Computed values

Y7SbP5 [Cmcm]
functional: r2SCAN+rVV10
average Bader volume of Y: 16.8 Å^3
average Bader volume of Sb: 44.5 Å^3
average Bader volume of P: 31.0 Å^3